Ba2SrSnO in Imma
functional: r2SCAN+rVV10
reflectance (450 nm): 36 %
reflectance (550 nm): 36 %
reflectance (633 nm): 37 %
reflectance (650 nm): 38 %

Sr6BiSb2P in P21/c
functional: r2SCAN
r2SCAN gap without the coupling: 1.09 eV

Ni5Pt6Zn in Cmmm
functional: r2SCAN
magnetisation: 0.47 T
spin polarisation at Fermi level: -60 %

TiMnAu6 in C2/m
functional: r2SCAN
states at Fermi level with spin-orbit coupling: 0.43 per eV per atom

NiGe in C2/m
functional: r2SCAN
shear modulus: 67.2 GPa
Young's modulus: 176 GPa
Poisson ratio: 0.31
density: 8.22 g/cm³
hydrostatic bulk modulus: 147 GPa
universal anisotropy index: 0.52

Ca5BC4Cl3 in Cmcm
functional: r2SCAN
mean Bader basin volume (Ca): 13.6 Å³
mean Bader basin volume (B): 5.7 Å³
mean Bader basin volume (C): 21.3 Å³
mean Bader basin volume (Cl): 30.6 Å³

Ca4Au5Ge3 in Cm
functional: r2SCAN
formation energy: -0.78 eV/atom

UTiO5 in C2/c
functional: r2SCAN
mean Bader basin volume (U): 14.0 Å³
mean Bader basin volume (Ti): 6.9 Å³
mean Bader basin volume (O): 14.0 Å³

AgGa4 in Imma
functional: r2SCAN
volume: 17.7 Å³/atom

TmMnGe in P-62m
functional: r2SCAN
remark: metallic, and in good metals electrons carry most of the heat
bulk over shear modulus: 1.56
longitudinal sound speed: 4.30 km/s
transverse sound speed: 2.53 km/s
mean sound speed: 2.80 km/s
Debye temperature: 312 K
minimum lattice thermal conductivity: 0.73 W/(m K)

Li4SrCu3F12 in Im-3
functional: r2SCAN
magnetic moment: 0.15 μB/atom

Rb2RuCl4F2 in C2/m
functional: r2SCAN+rVV10
shear modulus: 8.8 GPa
Young's modulus: 22.3 GPa
Poisson ratio: 0.27
density: 3.43 g/cm³
hydrostatic bulk modulus: 15.8 GPa
universal anisotropy index: 0.39

BaCoAgP in P4/nmm
functional: r2SCAN
mean Bader basin volume (Ba): 27.5 Å³
mean Bader basin volume (Co): 11.9 Å³
mean Bader basin volume (Ag): 26.5 Å³
mean Bader basin volume (P): 21.4 Å³

NiFeCrO4 in P4122
functional: r2SCAN+U
electron effective mass: 13.00 m_e

BaLu6Ge7O24 in P21/m
functional: r2SCAN
electron mass (at 4° from the normal to the bc plane): 0.42 m_e
electron mass (along b): 0.43 m_e
electron mass (at 4° from c): 0.46 m_e

WMo5 in C2/m
functional: r2SCAN
states at the Fermi level: 0.51 per eV per atom